First-principles data

## MnGe in P213
r2SCAN results
remark: without LO-TO splitting
highest Γ-point phonon frequency: 285 cm^-1

## stannite Cu2ZnGeS4 in I-42m, -0.5% biaxial strain in the (001) plane
HSE06 results
remark: without LO-TO splitting
highest Γ-point phonon frequency: 390 cm^-1

## CuGaW2O6 in R3, -0.8% biaxial strain in the (0001) plane
PBEsol results
remark: without LO-TO splitting
highest Γ-point phonon frequency: 647 cm^-1

## Cs2SrPb2Se2S2 in C2/m
r2SCAN results
remark: without LO-TO splitting
highest Γ-point phonon frequency: 263 cm^-1

## CsCl-type CaPd in Pm-3m
PET-OMAD-S (machine-learned potential) results
remark: without LO-TO splitting
highest Γ-point phonon frequency: 163 cm^-1

## Mg3Zr2 in R-3m
EAM (force field) results
remark: without LO-TO splitting
highest Γ-point phonon frequency: 272 cm^-1

## CsBaAs in P4/nmm
PBEsol results
remark: without LO-TO splitting
highest Γ-point phonon frequency: 118 cm^-1

## Mg2CdZn3O6 in P3m1, -0.8% biaxial strain in the (10-10) plane
r2SCAN results
remark: without LO-TO splitting
highest Γ-point phonon frequency: 639 cm^-1

## KLaIn2I6 in R3
PET-OMAD-S+D3(BJ) (machine-learned potential) results
remark: doubtful: it relaxed to a cell whose proportions differ from the given one's by over 8%; without LO-TO splitting
highest Γ-point phonon frequency: 130 cm^-1

## LaH2Br in R-3m, at 4.5 GPa
HSE06+D3 results
remark: without LO-TO splitting
highest Γ-point phonon frequency: 1202 cm^-1

## K2AgF3 in Immm
PBEsol results
remark: without LO-TO splitting
highest Γ-point phonon frequency: 243 cm^-1

## Ba2LaSbO6 in C2/m
PBEsol results
remark: without LO-TO splitting
highest Γ-point phonon frequency: 699 cm^-1

## BaHfBi2 in R-3m, +1% biaxial strain in the (0001) plane
PET-OMat-S (machine-learned potential) results
remark: without LO-TO splitting
highest Γ-point phonon frequency: 119 cm^-1

## CsRbH2 in R3m
r2SCAN results
remark: without LO-TO splitting
highest Γ-point phonon frequency: 740 cm^-1

## In3ScO6 in R-3
r2SCAN+D3(BJ) results
remark: without LO-TO splitting
highest Γ-point phonon frequency: 680 cm^-1

## AlB3P2As2 in P3m1, +1% biaxial strain in the (0001) plane
r2SCAN results
remark: without LO-TO splitting
highest Γ-point phonon frequency: 744 cm^-1

## Ba2Ag2SeTeF2 in P4mm
r2SCAN+D3(BJ)-ATM results
remark: without LO-TO splitting
highest Γ-point phonon frequency: 260 cm^-1

## In3GaP2As2 in Amm2, +3.38% shear strain between [100] and [010]
r2SCAN results
remark: doubtful: the differences between the cells may be largely numerical noise or rounding; without LO-TO splitting
highest Γ-point phonon frequency: 329 cm^-1

## Y2PtCu in Amm2
PBEsol results
remark: without LO-TO splitting
highest Γ-point phonon frequency: 179 cm^-1

## Na4ZnAs2 in R-3m, -2.4% biaxial strain in the (0001) plane, other dimensions held
r2SCAN results
remark: without LO-TO splitting
highest Γ-point phonon frequency: 341 cm^-1

## TaNbPt2Pd8 in C2/m, +3% uniaxial strain along [100]
PBEsol results
remark: without LO-TO splitting
highest Γ-point phonon frequency: 214 cm^-1

## MnAl2 in P4/mmm, on the lattice of MnGa2
HSE06 results
remark: doubtful; without LO-TO splitting
highest Γ-point phonon frequency: 347 cm^-1

## K2SrSnS4 in I-42m
r2SCAN+D3(BJ) results
remark: without LO-TO splitting
highest Γ-point phonon frequency: 334 cm^-1

## Zr2NbCo2 in Immm, +2.4% biaxial strain in the (001) plane
r2SCAN results
remark: without LO-TO splitting
highest Γ-point phonon frequency: 225 cm^-1

## TaPt2SSe5 in P3m1, +1.6% biaxial strain in the (0001) plane, other dimensions held
rVV10 results
remark: without LO-TO splitting
highest Γ-point phonon frequency: 294 cm^-1

## Hg7S2Se3Te2 in R3m
Stillinger-Weber (force field) results
remark: without LO-TO splitting
highest Γ-point phonon frequency: 330 cm^-1

## NiZn2 in P-3m1
PET-OMat-S (machine-learned potential) results
remark: without LO-TO splitting
highest Γ-point phonon frequency: 233 cm^-1

## Sc5YN6 in P2/m
MACE-MPA-0 (machine-learned potential) results
remark: without LO-TO splitting
highest Γ-point phonon frequency: 653 cm^-1

## Cs2Na3H5 in C2/m
HSE06 results
remark: without LO-TO splitting
highest Γ-point phonon frequency: 826 cm^-1

## Ca3MgPBiI2 in Pm
PET-MAD-S 1.6+D3(BJ) (machine-learned potential) results
remark: without LO-TO splitting
highest Γ-point phonon frequency: 298 cm^-1

## Ga3GeCN3 in Pm, at 1.5 GPa
r2SCAN+D3(BJ)-ATM results
remark: without LO-TO splitting
highest Γ-point phonon frequency: 766 cm^-1

## KCuCl2 in I-42d
r2SCAN results
remark: without LO-TO splitting
highest Γ-point phonon frequency: 263 cm^-1